DFT results

Calculations on one Cl2 molecule in porous low-k organosilicate glass (SiCOH) with two methyl groups per three Si atoms (simulated as Si27C18O45H54) (at one cell's lowest site, centred 2.94 Å from the nearest atom of the undisturbed glass, closest contact Cl to O 2.80 Å) with r2SCAN+rVV10 (remark: not checked against measurements; the glass is a bond-switching model; for the intact gas, which may also react with the glass) yield a solution energy E_sol (gas-phase reference, negative = bound) of -0.43 eV and a zero-point energy correction to the solution energy of 0.02 eV.
Calculations on Cu on the Ir site in tetragonal IrO2 (P42/mnm) with RPBE on r2SCAN geometries (remark: not checked against measurements; a structure wasn't relaxed in its final electronic state) yield a defect formation energy of dissolved Cu, chemical potentials fixed by bulk Cu and bulk Ir of 0.68 eV.
With HSE06 on r2SCAN geometries, we obtain for one excess Sn atom in hydrogenated a-SiN at 20 at.% H (charge +4, Fermi level at mid-gap, mean over cells' lowest sites) (remark: not checked against measurements; the glass is a bond-switching model; the guest binds to a flaw of the glass in some cells) a dissolution energy with respect to a free Sn atom of 4.20 eV.
Calculations on F bound to the Zr vacancy in cubic ZrN (Fm-3m) (F next to 3 Zr and 4 N, including the vacancy's formation, F taken from HF with release of H2, removed Zr referred to the pure element) with r2SCAN+rVV10 on rescaled r2SCAN geometries (remark: not checked against measurements) yield a solution energy without ZPE correction of 3.81 eV and a dissolution energy with r2SCAN zero-point correction of 3.77 eV.
With PBE0-D3(BJ) on r2SCAN+rVV10 geometries, we obtain for one H2O molecule in a-SiO2 with a low mass density (at one cell's lowest site, centred 2.82 Å from the nearest atom of the undisturbed glass, closest contact H to O 2.32 Å) (remark: not checked against measurements; the glass is a bond-switching model) a solution energy E_sol (gas-phase reference, negative = bound) of -0.39 eV.
With r2SCAN+rVV10 on r2SCAN geometries, we obtain for an extra Bi atom in amorphous SiO2 (charge +1, Fermi level at mid-gap, mean over cells' lowest sites) (remark: not checked against measurements; a learned potential made the glass) a dissolution energy relative to bulk Bi of 2.40 eV and a dissolution energy with respect to a free Bi atom of -0.14 eV.
With DFT (r2SCAN), we obtain for an extra Li atom in amorphous In2O3 (charge +1, Fermi level at mid-gap, mean over cells' lowest sites) (remark: not checked against measurements; a learned potential made the glass) a dissolution energy relative to bulk Li of -3.46 eV and a dissolution energy with respect to a free Li atom of -5.03 eV.
With r2SCAN+rVV10, we obtain for one CO2 molecule in hydrogenated amorphous carbon (a-C:H) with 36% H (modelled as C96H54) (at one cell's lowest site, centred 2.25 Å from the nearest atom of the undisturbed glass, closest contact O to H 2.31 Å) (remark: not checked against measurements; the glass is a bond-switching model; for the intact gas, which may also react with the glass) a solution energy E_sol (gas-phase reference, negative = bound) of -0.30 eV and a zero-point energy correction to the solution energy of 0.03 eV.